DFT results

1. R-3m PtCoO2(0001) on Fm-3m KH(100): r2SCAN+rVV10 (remark: this method failed a lab check: work of separation) work of separation 2.07 J/m²
2. ScB2 in contact with 3C-SiC(110): r2SCAN interface energy 2.83 J/m²
3. LaZn(110) [Pm-3m] on top of AlInN2(100) [Pmc2_1] [wurtzite (11-20)]: r2SCAN+rVV10 shortest distance across 1.99 Å, interface dipole -0.90 eV
4. ZnGa2O4(100) [Fd-3m] on top of WN(10-12) [P-6m2]: r2SCAN+rVV10 (remark: carriers leaked into the film; an idealized interface; this method failed its lab check) inverse interface capacitance with frozen ions 0.4 m²/F, added equivalent oxide thickness with frozen ions 0.1 Å
5. YNiSb(110) [F-43m]/ZrO2(100) [P4_2/nmc] heterointerface: r2SCAN+rVV10 with HSE06 band edges valence offset (film less substrate) 4.05 eV, conduction offset (film less substrate) -1.25 eV
6. ZnGeP2(110) [I-42d]/ZnS(110) [F-43m] heterointerface: r2SCAN+rVV10 with HSE06 band edges (remark: not checked against measurements) valence offset (film less substrate) 1.26 eV, conduction offset (film less substrate) -0.27 eV
7. AlAs(110) [F-43m]/Ge(110) [Fd-3m] heterointerface, lattice match 2: r2SCAN+rVV10 with HSE06 band edges (remark: this method missed its lab check) valence offset (film less substrate) -1.23 eV, conduction offset (film less substrate) 0.08 eV; vs experimental value: the interface of Ge with AlAs: valence band offset 0.93 eV (Ge's edge is the higher, 300 K), conduction band offset 0.67 eV (AlAs's edge is the higher, average over several interfaces, amorphous or crystalline Ge, photoemission)
8. PbTiO3(100) [P4mm] on top of ThOSe(001) [P4/nmm]: r2SCAN+rVV10 work of separation 0.67 J/m², shortest distance across 2.80 Å, interface dipole 0.69 eV